Simulation summary

Calculations on a surface Si atom (bonded to 3 Si, and to Mo of the adsorbate; 0.3 Å below the adsorbate-free surface's top heavy atom) beside the adsorbed product of the step MoO2Cl2 → MoO2Cl* + Cl* on bare Si(100), with buckled dimers (p(2×2)) (coverage 0.85 per nm²) with r²SCAN ΔSCF on r²SCAN+rVV10 geometries (remark: its lab check passed, but had no case like this; the product may have lower forms; less sure, as electrons probably drifted into a level that the hole pulls down) yield a BE(Si 2p3/2) relative to E_vac of the surface prior to adsorption (single-line experimental calibration) of 104.29 eV, a XPS chemical shift of Si 2p3/2 from the substrate component of 0.04 eV and a core-hole screening contribution to the Si 2p3/2 BE shift relative to the substrate signal of 0.01 eV.

With r²SCAN ΔSCF on r²SCAN+rVV10 geometries, we obtain for a surface Si atom (bonded to 4 O; 2.3 Å below the adsorbate-free surface's top heavy atom) beside intact adsorbed TaCl5 on dried amorphous SiO2, with strained, exposed Si and 1.4 free OH per nm² (coverage 0.69 per nm²) (remark: its lab check passed, but had no case like this; one small patch, and a learned potential made the glass; the surface is metastable, as it has a lower form; at best metastable, as a reacted form is lower; a bond of the surface opens) a BE(Si 2p3/2) relative to E_vac of the surface prior to adsorption (single-line experimental calibration) of 109.52 eV, a XPS chemical shift of Si 2p3/2 from the substrate component of 0.71 eV, an initial-state term of ΔEB(Si 2p3/2) relative to the substrate line of 0.81 eV and a core-hole screening contribution to the Si 2p3/2 BE shift relative to the substrate signal of -0.10 eV.